DFT results

LiCuS in Cmcm, no. 63 by BLYP → direction-averaged hole mass mh (harmonic mean) 0.345 m₀
NaZnCdInS4 in P1, P1 order with 80% unlike pairs by r2SCAN meta-GGA (remark: doubtful) → direction-averaged hole mass mh (harmonic mean) 0.997 m₀
YSc2Al2N5 in C2/m, no. 12, -1% (001) biaxial strain by DFT (PBEsol) → direction-averaged hole mass mh (harmonic mean) 0.457 m₀, E_strain 3.425 meV/atom, half-trace of the in-plane stress tensor (compression negative) -4.986 GPa
C4H10F4PbS2 in P21/c, no. 14 by DFT-LDA (remark: doubtful) → direction-averaged hole mass mh (harmonic mean) 5.271 m₀
C34H16 in P21/c by SCAN+rVV10 → direction-averaged hole mass mh (harmonic mean) 3.018 m₀
monoclinic Ga2S3, biaxially strained by +3.6% in the (001) plane, cell otherwise fixed by DFT (PBEsol) → direction-averaged hole mass mh (harmonic mean) 1.302 m₀, E_strain 9.770 meV/atom, half-trace of the in-plane stress tensor (compression negative) 2.063 GPa
YGeTaO6 in P312, no. 149, -2% (0001) biaxial strain by DFT (PBEsol) (remark: doubtful) → direction-averaged hole mass mh (harmonic mean) 2.084 m₀
wurtzite CdTe in P63mc, no. 186, +3% [0001]/[11-20] shear strain by SCAN+rVV10 → direction-averaged hole mass mh (harmonic mean) 0.282 m₀, E_strain 1.393 meV/atom, τ_shear 0.347 GPa; vs measured: unstrained CdTe (zincblende, F-43m): hole mass = 0.75 m_e
ScSiTe3 in R-3, no. 148 by rev-vdW-DF2 → direction-averaged hole mass mh (harmonic mean) 0.293 m₀
CH4N2Se in P4/nmm, no. 129 by rev-vdW-DF2 → direction-averaged hole mass mh (harmonic mean) 1.600 m₀
Bi4S2TeSeCl4 in Cm, no. 8 by rev-vdW-DF2 → direction-averaged hole mass mh (harmonic mean) 1.094 m₀
ordered Hf0.75Zr0.25S2 in R-3m, no. 166, +1.2% [1-100] uniaxial strain by rev-vdW-DF2 → direction-averaged hole mass mh (harmonic mean) 0.753 m₀, E_strain 1.232 meV/atom, uniaxial stress (tension positive) 1.542 GPa
Li3N in P6/mmm, -2.4% biaxial strain in the (0001) plane by DFT-LDA → direction-averaged hole mass mh (harmonic mean) 1.335 m₀
K2UO4 in I4/mmm, no. 139 by TASK (remark: doubtful) → direction-averaged hole mass mh (harmonic mean) 3.949 m₀
Ag2ZnSiSSe3 in Cm by DFT (PBEsol) (remark: doubtful) → direction-averaged hole mass mh (harmonic mean) 0.696 m₀
Sr2AlNbO6 in Fm-3m, no. 225, +2.25% (111) biaxial strain by BEEF-vdW (remark: doubtful: the result may have an error that comes from the set-up or the analysis) → direction-averaged hole mass mh (harmonic mean) 1.287 m₀
C8H4As2 in P21/c, no. 14 by r2SCAN+D3(BJ) → direction-averaged hole mass mh (harmonic mean) 1.340 m₀
Mg2GaSbN4 in Pmc21 by vdW-DF2 → direction-averaged hole mass mh (harmonic mean) 1.465 m₀
ordered Mg0.5Cd0.25Zn0.25O in P3m1, no. 156, -1.2% (0001) biaxial strain by r2SCAN meta-GGA → direction-averaged hole mass mh (harmonic mean) 1.127 m₀, E_strain 1.962 meV/atom, half-trace of the in-plane stress tensor (compression negative) -2.087 GPa
MoS3 in Pnma, no. 62 by DFT-LDA → direction-averaged hole mass mh (harmonic mean) 0.920 m₀
CO2 in R-3c, no. 167, at p = 2 GPa by HSE06+D3 (remark: doubtful) → direction-averaged hole mass mh (harmonic mean) 3.956 m₀
Sr3Bi2S4Te2 in R-3m by r2SCAN+D3(BJ) → direction-averaged hole mass mh (harmonic mean) 0.882 m₀, isotropic shear modulus μ (Hill approximation) 23.48 GPa, E_VRH 58.32 GPa, elastic stiffness constant C11 85.14 GPa, elastic stiffness constant C12 22.55 GPa
Pb3O4 in Pbam, no. 55, +0.5% [100] uniaxial strain by DFT (PBEsol) → direction-averaged hole mass mh (harmonic mean) 0.442 m₀, E_strain 0.073 meV/atom, uniaxial stress (tension positive) 0.281 GPa
ScOBr in Pmmn, no. 59 by rev-vdW-DF2 → direction-averaged hole mass mh (harmonic mean) 1.581 m₀
Ba3ZnP2O in P4/mmm, no. 123 by DFT (PBEsol) → direction-averaged hole mass mh (harmonic mean) 0.298 m₀, isotropic shear modulus μ (Hill approximation) 10.78 GPa, E_VRH 29.63 GPa, elastic stiffness constant C11 58.75 GPa, elastic stiffness constant C12 23.53 GPa
Ba2GeSe4 in P21/m, no. 11, +1% (100) biaxial strain by DFT (PBEsol) → direction-averaged hole mass mh (harmonic mean) 0.371 m₀, E_strain 0.779 meV/atom, half-trace of the in-plane stress tensor (compression negative) 0.430 GPa
S in C2/c, no. 15, at p = 8 GPa by rev-vdW-DF2 (remark: doubtful) → direction-averaged hole mass mh (harmonic mean) 0.901 m₀
Ag2ZnCl4 in Aem2, no. 39 by DFT (PBEsol) (remark: doubtful) → direction-averaged hole mass mh (harmonic mean) 2.617 m₀
Ba2ZnS3 in Pnma, no. 62, -0.8% (001) biaxial strain by r2SCAN meta-GGA → direction-averaged hole mass mh (harmonic mean) 0.777 m₀, E_strain 0.951 meV/atom, half-trace of the in-plane stress tensor (compression negative) -0.706 GPa
SnO2 in Ama2 by r2SCAN meta-GGA (remark: doubtful) → direction-averaged hole mass mh (harmonic mean) 2.647 m₀
InSiTe3 in C2/m, no. 12 by rev-vdW-DF2 (remark: doubtful) → direction-averaged hole mass mh (harmonic mean) 0.386 m₀
Al7Sb5As2 in R3m, no. 160, -1% (0001) biaxial strain by r2SCAN meta-GGA → direction-averaged hole mass mh (harmonic mean) 0.263 m₀, E_strain 2.321 meV/atom, half-trace of the in-plane stress tensor (compression negative) -1.361 GPa